DFT results

[DFT-r2SCAN] Ti2MoGe [P4/mmm]: interband ε2 (3 eV) = 24, interband ε2 (5 eV) = 14